We ran DFT-PBEsol on rhombohedral MgGeO2 in R-3m and found that its modulus of rigidity (Hill average) is 63.02 GPa, its Young's modulus (Voigt–Reuss–Hill average) is 163.8 GPa, its elastic tensor component C11 is 212.6 GPa, its elastic tensor component C12 is 78.07 GPa and its elastic tensor component C13 is 95.87 GPa.
When SrMg2Bi2 in P-3m1 is calculated with PET-OMat-S (machine-learned potential), the mean κ_lat (T = 300 K) is 3.397 W/(m K), the κ_lat ⊥ c at 300 K is 3.391 W/(m K), the c-axis phonon thermal conductivity κph at T = 300 K is 3.410 W/(m K) and the lattice thermal conductivity (κxx + κyy + κzz)/3 at 300 K with one isotope per element is 3.412 W/(m K).
We ran DFT-PBEsol on α-AlF3 in R-3c (remark: doubtful) and found that its Poisson's ratio (Hill) is -0.009.
When beta-quartz BeF2 is calculated with TPSS (remark: doubtful: it includes the strain energy of another functional's geometry), the energy relative to the P3121 phase is -8.60 meV/atom.
We ran DFT-r2SCAN on hexagonal CdAuSn in P63/mmc and found that its average volume per atom is 22 Å3/atom.
When alpha-NiS in P63/mmc is calculated with DFT-r2SCAN, the ρλ figure of merit for c-axis transport is 7.192 10⁻¹⁶ Ω m².
When rhombohedral ordered In0.5Ga0.5N in R3m is calculated with DFT-PBEsol, the lowest zone-center optical phonon frequency (negative if imaginary) is 102.9 cm⁻¹, the mean κ_lat (T = 300 K) is 70.81 W/(m K), the κ_lat ⊥ c at 300 K is 75.47 W/(m K), the c-axis phonon thermal conductivity κph at T = 300 K is 61.48 W/(m K) and the lattice thermal conductivity (κxx + κyy + κzz)/3 at 300 K with one isotope per element is 74.38 W/(m K).
We ran GFN1-xTB (tight binding) on alpha-Ti (at 10 GPa) and found that its lowest zone-center optical phonon frequency (negative if imaginary) is 158.1 cm⁻¹.